Task: estimate the HSE06-D3(BJ)//r²SCAN+rVV10 result for a neutral C atom on As's site in clean GaAs(001)-c(4×4)β, strained by −3.0% in its plane (slab model with a 1.20 nm² lateral cell) (remark: r2SCAN+rVV10 missed its lab check; its electronic state is in doubt).
Answer: layer-8-to-surface segregation energy, negative if favored 0.32 eV, segregation energy from the eighth atomic layer to the second atomic layer (a fourfold site next to two anions) (negative if favourable) 0.18 eV, segregation energy from the eighth atomic layer to the second atomic layer (a threefold site next to one anion) (negative if favourable) 0.13 eV, E_seg(8→4) (negative = favourable) -0.44 eV and ΔE_seg from layer 8 to layer 6 (negative values favour segregation) 0.04 eV

Task: estimate the r²SCAN+rVV10 result for a neutral P atom on As's site in clean GaAs(001)-c(4×4)β, strained by −3.0% in its plane (slab model with a 1.20 nm² lateral cell) (remark: this method missed its lab check).
Answer: layer-8-to-surface segregation energy, negative if favored 0.45 eV, segregation energy from the eighth atomic layer to the second atomic layer (a fourfold site next to two anions) (negative if favourable) 0.10 eV, segregation energy from the eighth atomic layer to the second atomic layer (a threefold site next to one anion) (negative if favourable) 0.28 eV, E_seg(8→4) (negative = favourable) -0.09 eV and ΔE_seg from layer 8 to layer 6 (negative values favour segregation) 0.01 eV